Simulation summary

corundum-type Mg$_4$O$_9$Ta$_2$ by r²SCAN+rVV10 → density 6.25 g/cm³, energy above competing phases -22 meV/atom, cohesive energy 6.45 eV/atom
Ag$_2$SiTe$_4$Zn [I$\bar{4}$], temperature: 300, carriers: electrons, doping: 19 by r²SCAN's bands with HSE06's correction to the gap (with spin-orbit coupling) → computed band gap with spin-orbit coupling 1.39 eV
(120) Au$_3$BaMg$_2$ surface [Cmcm] by r²SCAN → surface energy 0.7 J/m²
(100) B$_4$Ca surface [P4/mbm] by DFT-LDA → surface energy 2.4 J/m²
Ir3S8 [R-3] by r²SCAN → bulk modulus 124 GPa
Mg$_4$STe$_3$ [Pmn2$_1$] by HSE → computed band gap 3.3 eV
O$_4$SiTh [I4$_1$/amd] by HSE → computed least direct gap 7.00 eV, computed band gap with spin-orbit coupling 6.92 eV
Cd$_2$GeN$_4$Si [I$\bar{4}$] by r²SCAN → density 6.40 g/cm³, energy above competing phases 20 meV/atom, cohesive energy 4.14 eV/atom
Cu$_3$Te$_2$ [P2$_1$/m] by r²SCAN → formation energy -0.1 eV per atom
Ba$_7$O$_{32}$W$_8$Zn [P1], without spin polarization by B3LYP → volume 17 Å³ per atom
AlGe [F$\bar{4}$3m] by r²SCAN → density 3.44 g/cm³, energy above competing phases 264 meV/atom, cohesive energy 3.47 eV/atom, states at Fermi level 0.64 per eV per atom
(001) GeO$_8$Zr$_3$ surface [I$\bar{4}$2m] by HSE06, as a correction to r²SCAN → electron affinity by HSE06 2.94 eV, ionisation energy by HSE06 8.70 eV
Fe4CoIn2 [R-3m], (10-14) surface by r²SCAN → surface energy 1.5 J/m²
AsSnTe$_3$ [R3m] by r²SCAN → net magnetic moment 0.0 μB per atom
CoFeZr [Imma], without spin polarization by r²SCAN → density 8.50 g/cm³, cohesive energy 4.99 eV/atom, states at Fermi level 1.056 per eV per atom
C$_2$Hf$_3$Tl [P6$_3$/mmc] by r²SCAN+rVV10 → net magnetic moment 0.0 μB per atom
beta1-InMg$_3$ by r²SCAN → formation energy -0.1 eV per atom
GePt$_5$ [Cmmm] by r²SCAN → bulk modulus 239 GPa
Ag2HgGeTe4 [I-4], (110) surface by RPBE (remark: relaxed again to a volume 14% larger than its try's) → adsorption energy of H by RPBE 0.60 eV
AgCu$_7$Ga$_8$O$_{16}$ [P1] by r²SCAN → net magnetic moment 0.0 μB per atom
Mo$_{12}$Na$_2$O$_{48}$Zn$_{11}$ [P1] by r²SCAN+U → shear modulus 24 GPa, Young's modulus 64 GPa
fcc Ir [Fm-3m], (111) surface by r²SCAN → surface energy 2.5 J/m²
Cd$_7$Hg$_8$RuSe$_8$Te$_8$ [P1] by r²SCAN+rVV10 → bulk modulus 47 GPa
Si3P4 [I-42m], (001) surface by r²SCAN → ionization potential 5.5 eV